Computed values

S substituting for one Pt atom at a depth of 4.6 Å in Pt(111) by RPBE on rescaled rev-vdW-DF2 geometries (remark: the same calculation in rev-vdW-DF2 missed its lab check on pure metals) => substitution energy of S for Pt (S referenced to gas-phase H$_2$S minus H$_2$, Pt to solid Pt) 1.28 eV
amorphous TiO$_2$ with 4.1 OH per 100 Å² of surface, pyridine adsorbed, 1.46 nm² cell by ωB97M-V//r2SCAN+rVV10 (remark: not checked against measurements; one patch of a glass that a learned potential made) => adsorption energy of the intact molecule, negative when bound -1.41 eV
layered hexagonal (held flat) AlN with B on 16.7% of the cation sites, stress-free, one quasi-random Al40B8N48 cell by HSE06 on r2SCAN+rVV10 geometries (remark: this method missed its lab check) => calculated energy gap (counting any defect levels) 4.51 eV
a Si vacancy near the interface of SiO2 on 4H-SiC(11-20), 5.3 Å into the 4H-SiC from interface 2, at a site bonded to 4 C by r2SCAN meta-GGA (remark: one site in one model; the same calculation in HSE06 missed its lab check) => E(-1/-2) − E$_V$ in terms of the 4H-SiC valence band edge 1.99 eV, E(-2/-3) − E$_V$ in terms of the 4H-SiC valence band edge 2.48 eV
aqueous conversion of [Hf(C3H4O3)(OH)2(H2O)3] (pentagonal bipyramidal, singlet, ligand bound by 1 alcohol O and 1 carboxyl O) to [Hf(C3H5O3)(OH)3(H2O)] (octahedral, singlet, ligand bound by 1 alcohol OH and 1 carboxyl O, protonated at coordinated alcohol O), balanced by liquid water; ligand, in any protonation state: L-lactate by LC-ωPBE-D3(BJ)/SMD//B3LYP-D4 with no outer waters (remark: not checked against measurements) => standard ΔG at 25 °C -22.1 kJ/mol
gaseous Ni(CO)2(SMe2)⁻, doublet, anion of: dicarbonyl(dimethyl sulfide)nickel by ωB97X-D3(BJ) (remark: more diffuse functions might bind the anion more) => zero-point energy correction 2.521 eV
wurtzite Al0.75Sc0.25N with B on 8.33% of the cation sites, stress-free, one quasi-random Al32Sc12B4N48 cell, single domain by DFT (PBEsol) (remark: not checked against measurements) => elastic stiffness coefficient c11 (Voigt notation) 284 GPa, elastic stiffness coefficient c12 (Voigt notation) 135 GPa, elastic stiffness coefficient c13 (Voigt notation) 119 GPa, elastic stiffness coefficient c33 (Voigt notation) 220 GPa, elastic stiffness coefficient c44 (Voigt notation) 94 GPa
Hf$_{0.5}$Zr$_{0.5}$O$_2$ (polar orthorhombic Pca2₁) doped with Y on 6.25% of the cation sublattice and charge-balanced by vacancies on 1.56% of O sites, (001) film at -3% biaxial strain, one quasi-random Hf15Zr15Y2O63 cell, single domain, axis 1 the long one and 3 along the polarization as counted from fluorite by DFT-LDA (remark: not checked against measurements) => elastic stiffness coefficient c11 (Voigt notation) 464 GPa, elastic stiffness coefficient c22 (Voigt notation) 391 GPa, elastic stiffness coefficient c33 (Voigt notation) 434 GPa, elastic stiffness coefficient c23 (Voigt notation) 163 GPa, elastic stiffness coefficient c13 (Voigt notation) 166 GPa, elastic stiffness coefficient c12 (Voigt notation) 232 GPa
bare Mo(110), surface Mo atom (bonded to 10 Mo, and to Si of the adsorbate; level with the adsorbate-free surface's top heavy atom; one of 2 alike) beside reacted SiH2 (split into SiH (on Mo) and H (on Mo)), coverage 0.89 per nm² by r2SCAN ΔSCF on r2SCAN+rVV10 geometries (remark: its lab check passed, but had no case like this; other products may be lower) => BE(Mo 3d5/2) relative to the Fermi edge with single-line experimental calibration 227.59 eV, Mo 3d5/2 relative binding energy (substrate line set to zero) -0.31 eV, initial-state component of the Mo 3d5/2 binding energy shift with respect to the substrate line -0.26 eV, final-state contribution to the Mo 3d5/2 core-level shift relative to the substrate peak -0.05 eV
amorphous In-Ga-Zn oxide (In:Ga:Zn = 5:1:3), O atom (bonded to 2 In and 2 Zn; 3.80 Å from the defect) at interstitial H (charge -1; as H on metal; nearest metals In at 1.8 Å, In at 2.3 Å, In at 2.4 Å, Zn at 2.7 Å and In at 3.4 Å) by HSE06 on r2SCAN geometries (remark: such values missed their lab check; a learned potential made the glass; usually not the lowest form at this charge; includes a lasting rearrangement of the glass) => ¹⁷O quadrupolar coupling constant C_Q 2.60 MHz
pristine RuAl(110), C atom (in CH3; bonded to 3 H, and to 2 Ru of the surface) of reacted AlMe2(OiPr) (split into C4H10AlO (on Al and Ru) and CH3 (on Ru)), coverage 1.00 per nm² by PBEsol ΔSCF on r2SCAN+rVV10 geometries (remark: not checked against measurements; other products may be lower) => shift in carbon 1s binding energy from that of C bonded to 3 H and Al in vapor-phase dimethylaluminum isopropoxide (DMAI), once the pre-adsorption surface work function is added -0.80 eV
SiH2(NEt2)2 adsorbed on β-Si3N4(0001) with 6.0 NH2 and 6.0 NH per nm², coverage 0.67 per nm², intact by HSE06-D3//r2SCAN+rVV10 (remark: not checked against measurements) => adsorption energy E$_{ads}$ (negative = exothermic) -0.78 eV
Ge impurity at the (10$\bar{1}$1) symmetric tilt boundary with [1$\bar{2}$10] tilt axis in hexagonal close-packed Ru, most stable site, one solute atom per 0.66 nm² by r2SCAN meta-GGA => distance from the Ge solute to the nearest Ru atom 2.54 Å, atoms-in-molecules (AIM) charge of the Ge solute atom 0.17 e, V$_{Voronoi}$ of the Ge solute 13.3 Å^3
SiO/Al$_3$Ta(110) (Al-terminated) by rev-vdW-DF2 => minimum bond length from adsorbed-species oxygen to surface aluminum 1.89 Å, minimum bond length from adsorbed-species silicon to surface aluminum 2.50 Å, minimum bond length from adsorbed-species silicon to surface tantalum 2.81 Å, length of the O–Si bond in the adsorbed state 1.80 Å
Ga-Zn-O in the amorphous phase (Ga:Zn at. ratio 1:1), Ga atom (neighbours O at 1.84, 1.86, 1.89 and 1.97 Å; nearest metal Zn at 3.02 Å; 2.04 Å from the defect) at an O vacancy (charge +2; the missing O was bonded to 2 Ga and 1 Zn; nearest metals Ga at 1.9 Å, Ga at 2.0 Å, Zn at 2.2 Å, Zn at 3.1 Å and Ga at 3.2 Å) by r2SCAN meta-GGA (remark: such values missed their lab check; a learned potential made the glass) => ⁷¹Ga quadrupolar coupling constant C_Q 33.1 MHz, η (EFG) 0.30
zinc blende GeSi, substitutional B impurity at the Ge site neighboring a Si vacancy defect, an ordered alloy, charge 0, spin 1/2, about Cs symmetry, nucleus: Si with 4 Ge at 2.39 to 2.43 Å, 5.95 Å from the atom with the most spin, mean of 2 alike by DD-PBE0 on HSE06 geometries => site spin magnetisation (Voronoi-cell integration) 0.031 electrons
gaseous TaI2, name: tantalum diiodide by PBE0-D3(BJ)//ωB97X-D3(BJ) (remark: not checked against measurements; a ground state's spin is unsure; probably a little low, as the bonds to iodine come out too short) => vertical first electron affinity 1.57 eV, E(neutral) − E(anion) at the anion's equilibrium geometry 1.67 eV
elementary step CH$_3$NCCH$_2$* + * → CH$_2$CNCH$_2$* + H* on NiSi$_2$(111) with Si termination by rev-vdW-DF2 (remark: not checked against measurements) => reaction energy relative to isolated adsorbed species, without coadsorbate interactions 0.72 eV
baddeleyite (O$_2$Zr), substitutional As impurity at the Zr site, charge -1 by r2SCAN meta-GGA (remark: such values missed their lab check, which had only other elements) => initial-state ΔBE(Zr 3d) vs. defect-free crystal (single atom at r = 3.1 Å from defect center) -0.04 eV, initial-state ΔBE(Zr 3d) vs. defect-free crystal (single atom at r = 3.4 Å from defect center) -0.11 eV, initial-state ΔBE(Zr 3d) vs. defect-free crystal (single atom at r = 3.5 Å from defect center) -0.19 eV, initial-state ΔBE(Zr 3d) vs. defect-free crystal (single atom at r = 3.6 Å from defect center) -0.26 eV, initial-state ΔBE(Zr 3d) vs. defect-free crystal (single atom at r = 3.7 Å from defect center) -0.08 eV
methylated amorphous SiO$_2$ as a model for SiOCH, with 2.8 Si–CH$_3$ nm⁻² and 1.4 OH nm⁻², reaction O-H* + PH2(tBu) → O-PH2* + isobutane (PH2(tBu) = (tert-butyl)phosphine), 1.45 nm² cell by HSE06-D3(BJ)//r2SCAN+rVV10 (remark: not checked against measurements; one patch of a glass that a learned potential made; the slab may have a lower form) => net reaction energy with reactants and products at infinite separation -0.37 eV
ZrO$_2$ (polar orthorhombic Pca2₁) doped with Ba on 3.12% of the cation sublattice and charge-balanced by vacancies on 1.56% of O sites, (001) film at 0% biaxial strain, one quasi-random Zr31BaO63 cell, uniform polarization reversal with the polar and spacer layers swapping roles by DFT (PBEsol) (remark: not checked against measurements) => ferroelectric switching energy barrier 51.7 meV per formula unit, end-point energy difference of the switching path (final minus initial) at fixed dopant arrangement 26.9 meV per formula unit, P$_s$ along c (ΔP/2) 49.2 μC/cm2
CHCHCHCHCH* dissociation to CHCHCHCHC* + H* at the (111) surface of rhodium by r2SCAN+rVV10//rev-vdW-DF2 (remark: the same calculation in rev-vdW-DF2 missed its lab check; the slab's lower magnetic state isn't used) => forward activation barrier from the adsorbed reactant 0.31 eV
(CH$_3$)$_3$CNH$_2$* on N/Ti-terminated TiN(100) by detailed balance with unit sticking on optB88-vdW//rev-vdW-DF2 (remark: the same calculation in rev-vdW-DF2 missed its lab check on binding energies) => log10 of the rate constant for desorption in s⁻¹ at 200 °C 5.3, log10 of the rate constant for desorption in s⁻¹ at 300 °C 7.3, log10 of the rate constant for desorption in s⁻¹ at 400 °C 8.7
bare Ge(100), with buckled dimers (p(2×2)), Cl atom (bonded to Ge of the surface) of the adsorbed product of the step MoO2Cl2 → MoO2Cl* + Cl*, coverage 0.78 per nm² by r2SCAN ΔSCF on r2SCAN+rVV10 geometries (remark: its lab check passed, but had no case like this; the product may have lower forms) => E$_B$(Cl 2p3/2) (adsorbate-free surface E$_{vac}$ = 0, calibrated to one experimental line) 203.01 eV
low-density amorphous InGaZnO$_4$ (4.75 g/cm³), O atom (bonded to 3 In and 1 Zn; 2.71 Å from the defect) at an O vacancy (charge 0; the missing O was bonded to 3 In; nearest metals In at 1.8 Å, In at 1.9 Å, In at 2.3 Å, Ga at 3.2 Å and Zn at 3.6 Å) by HSE06 on r2SCAN geometries (remark: such values missed their lab check; a learned potential made the glass; the sign means little, as η is near 1) => ¹⁷O quadrupolar coupling constant C_Q 2.10 MHz
amorphous InGaZnO_x (In/Ga/Zn molar ratio 1/3/6), O atom (bonded to 1 Ga and 2 Zn; 3.70 Å from the defect) at an O vacancy holding two H (charge +2; as one H on metal and a hydroxyl; the missing O was bonded to 1 In, 1 Ga and 2 Zn; nearest metals Ga at 1.9 Å, Zn at 2.0 Å, Zn at 2.2 Å, In at 3.1 Å and Ga at 3.5 Å) by r2SCAN meta-GGA (remark: not checked against measurements; a learned potential made the glass; without the cell's charged background, about 0.2 eV higher per unit of positive charge; with the core hole its sign may differ) => initial-state O 1s core-level shift (CLS) from the mean O binding energy in the defect-free film 0.65 eV, O 1s binding energy shift in the initial-state approximation, relative to the same atom without the defect 0.31 eV
gas-phase reaction SiI3N(C(CH3)(NCH3))(CH3) → SiI3NHCH3 + CH3NCCH2 by ωB97M(2)//PBE0-D3(BJ) (remark: not checked against measurements) => Δ$_r$H(298 K) 166.3 kJ/mol
isolated Co⁰–Br⁰ atom pair, lowest electronic state found, the interaction energy over the bare nuclei's repulsion by scalar-relativistic r2SCAN (remark: not checked against measurements; r2SCAN's free Co atom has a configuration that isn't the lowest in CCSD(T)) => Coulomb screening factor for atoms 0.9 Å apart 0.0112, Coulomb screening factor for atoms 1 Å apart 0.00750, Coulomb screening factor for atoms 1.1 Å apart 0.00503, Coulomb screening factor for atoms 1.2 Å apart 0.00335, Coulomb screening factor for atoms 1.3 Å apart 0.00218, Coulomb screening factor for atoms 1.4 Å apart 0.00136
Zr (P6$_3$/mmc), 1/3[$\bar{1}$2$\bar{1}$0](10$\bar{1}$1) slip by LDA on r2SCAN geometries (remark: not checked against measurements) => unstable SFE with out-of-plane relaxation only 613 mJ/m²
the aqueous oxidation of the Si-Si bond of Si(SiH3)2(OH)-SiH3 (a cluster model of silicon) by H2O2, no further explicit waters, etchant at 1 mol/L, one-step oxidation by PBE0-D3(BJ)/SMD//B3LYP-D4 (remark: this method missed its lab check; the change with temperature is unreliable; a closed shell was kept, though an open one is lower) => log10 k (Eyring, per bond, k in s⁻¹, 80 °C, 1 M etchant) -7.1
product complex of the gas-phase abstraction Pt(CH3)2(cod) + OH → Pt(CH2)(CH3)(cod) + H2O, doublet; cod: 1,5-cyclooctadiene by ωB97X-D3(BJ) => C–H distance (bond broken in the reaction) 2.51 Å, Mayer bond order for the carbon–hydrogen bond that undergoes cleavage in the reaction 0.04, O-H internuclear distance for the bond formed in going from reactants to products 0.97 Å, MBO of the O–H bond that forms in the reaction 0.96
reaction SiHF$_2$* → SiF$_2$* + H* on Ru/Si-terminated CsCl-type RuSi(110) by rev-vdW-DF2 (remark: this method missed its lab check) => forward activation barrier from the adsorbed reactant 0.47 eV